compound, theory, remark, result
LaAsTe(001) covered by HfSe3(001), r²SCAN+rVV10 with HSE06 band edges, -, valence offset (film less substrate) -0.279 eV; conduction offset (film less substrate) 0.0925 eV
CrSi2(10-10) with a cubic C(110) overlayer, r²SCAN+rVV10, -, shortest distance across 1.97 Å
"SrTiO3(110) with a ZnSe(110) overlayer, fit 4", r²SCAN+rVV10, -, work of separation 0.439 J/m²; shortest distance across 2.00 Å; interface dipole 1.06 eV
P63/mmc AuSn(10-11) on P63/mmc Be(10-10), r²SCAN+rVV10, -, work of separation 2.22 J/m²; shortest distance across 2.22 Å; contact potential 0.141 eV
NaYS2(0001) with a Rh(111) overlayer, r²SCAN+rVV10, this method failed a lab check: work of separation, work of separation 0.512 J/m²
P-3m1 Ge2Sb2Te5(0001) on P41212 SiO2(001), r²SCAN+rVV10 with HSE06 band edges, -, valence offset (film less substrate) 3.95 eV; conduction offset (film less substrate) -3.28 eV
CuAu3(110) on a Ba3P4(010) substrate, r²SCAN+rVV10 with HSE06 band edges, this method failed a lab check: a barrier's change between two metals on one substrate, electron barrier 0.478 eV; hole barrier 0.592 eV
"Cu(111) with a Ti5Al2C3(0001) overlayer, fit 2", r²SCAN+rVV10, -, work of separation 4.29 J/m²; shortest distance across 2.50 Å; contact potential -0.0863 eV